DFT results

Task: estimate the DFT (r2SCAN) result for a neutral antimony vacancy defect (VSb) in scandium indium antimonide Sc₁₀In₃Sb₃ [P-62m, hexagonal] (supercell size: 32 atoms).
Answer: mean outward relaxation of the nearest neighbours around the defect -0.013 Å and largest displacement of a host atom 0.103 Å

Q: What does PBEsol+DMFT give for the (10-10) surface of MgVN2 [R-3m] (6.7 Å film)?
A: The long-time d-shell moment in the paramagnet (maximum over sites) is 1.074 μB, the instantaneous d-shell moment (maximum over sites) is 1.972 μB and the quasiparticle mass enhancement is 1.974.

Q: What does DFT (r2SCAN) give for a (110) thin film of intermetallic SrCd₂ (around 11 angstroms thick, outermost cadmium swapped out for silver)?
A: The work function φ is 3.13 eV.

Q: What does DFT (r2SCAN) give for the (11-20) facet of barium magnesium gold silicide Ba₂MgAu₆Si [R-3m, rhombohedral] (film 10.1 angstroms in thickness)?
A: The work function φ is 3.89 eV.

Task: estimate the hybrid DFT (HSE06) result for intermetallic Ca₂Mg₃Ag [P6₃/mmc, hexagonal].
Answer: electronic density of states near the Fermi level (within about 0.4 eV) 0.516 states/eV per atom

Q: What does DFT (PBEsol) give for the tantalum tungsten carbide TaWC [P-3m1, trigonal]?
A: The elastic modulus C33 is 541.1 GPa, the elastic modulus C44 is 161.9 GPa and the isotropic Poisson ratio (VRH) is 0.264.

Q: What does DFT (r2SCAN) give for a nitrogen substitutional on oxygen (NO) (site 4 of 5) in AsFeHLiO₅ [P-1, triclinic] (1-in-20 replacement) (remark: not the ground state)?
A: The total magnetic moment per cell is 19 μB and the largest single-site spin moment (m_max) is 4.129 μB.

Task: estimate the DFT-LDA result for a neutral tellurium vacancy defect (VTe) (site 6 of 7) in magnesium cadmium zinc telluride MgCd₅ZnTe₇ [R3m, rhombohedral] (supercell size: 42 atoms).
Answer: calculated width of the largest electronic gap close to E_F 0.682 eV and calculated E_gap (HOMO-LUMO) 0.682 eV

Q: What does hybrid DFT (HSE06) give for intermetallic MoPt₂Cu [P4/mmm, tetragonal]?
A: The electronic density of states near the Fermi level (within about 0.2 eV) is 0.399 states/eV per atom and the ⟨v_F⟩ is 6.854 10⁵ m/s.

Task: estimate the r2SCAN+rVV10 result for a tin substitutional on lead (SnPb) (next to 2 S and 4 Te) in Pb₆SSeTe₄ [P1, triclinic] (1-in-18 replacement).
Answer: substitutional energy 0.48 eV

Q: What does DFT (PBEsol) give for the magnesium zinc selenide Mg₂Zn₃Se₅ [I-4m2, tetragonal]?
A: The elastic modulus C13 is 48.01 GPa, the elastic modulus C33 is 77.58 GPa, the elastic modulus C44 is 27.76 GPa, the isotropic Poisson ratio (VRH) is 0.334, the longitudinal wave speed c_L in a polycrystal is 4.383 km s⁻¹ and the polycrystalline transverse sound velocity is 2.188 km s⁻¹.

Q: What does hybrid DFT (HSE06) give for neutral interstitial aluminum (Alᵢ) in AlC₂CsO₆ [R-3, rhombohedral] (supercell size: 40 atoms)?
A: The calculated width of the largest electronic gap close to E_F is 2.386 eV, the calculated E_gap (HOMO-LUMO) is 2.386 eV, the total magnetic moment per cell is 1 μB and the largest single-site spin moment (m_max) is 0.377 μB.

Task: estimate the optB88-vdW result for a neutral copper vacancy defect (VCu) in intermetallic ScNi₄Cu [F-43m, cubic] (vs. pure elements, 24 atoms/cell) (remark: doubtful: it includes the strain energy of another functional's geometry).
Answer: defect formation enthalpy ΔH_f 1.31 eV

Task: estimate the DFT (r2SCAN) result for the barium tin chloride Ba₃SnCl₂ [Immm, orthorhombic].
Answer: V/N 38.6 Å3/atom

Q: What does hybrid DFT (HSE06) give for the (11-20) facet of strontium tin sulfide SrSnS₃ [R-3, rhombohedral] (film 13.6 angstroms in thickness)?
A: The specific surface energy is 0.29 J m-2.

Q: What does hybrid DFT (HSE06) give for the (100) facet of magnesium gold bismuth telluride MgAuBiTe₃ [P2₁/m, monoclinic] (film 8.4 angstroms in thickness) (remark: doubtful: the smearing may have much effect on the result)?
A: The electronic density of states near the Fermi level (within about 0.2 eV) is 0.109 states/eV per atom.